crystal  case  functional  remark  initial-state ΔE_B of Zr 3d relative to the mean line in orthorhombic Hf₀.₅Zr₀.₅O₂ without the defect [eV]  core-hole screening contribution to the Zr 3d BE shift, referenced to the average over interior sites of defect-free o-Hf₀.₅Zr₀.₅O₂ [eV]
orthorhombic Hf₀.₅Zr₀.₅O₂(100)/amorphous SiO₂ stack  Zr atom (bonded to 1 H at 2.02 Å and 6 O at 2.15 to 2.33 Å; bonded to the added H; 1.5 Å into the orthorhombic Hf0.5Zr0.5O2 from the interface) at an O vacancy with added H (charge 0; spin moment 1 μB; 0.7 Å into the orthorhombic Hf0.5Zr0.5O2 from the interface) in a stack  PBEsol ΔSCF on HSE06 geometries  atoms' shifts narrowly missed their lab check; one small model of the interface; the alloy is an ordered stand-in  -0.61  -0.73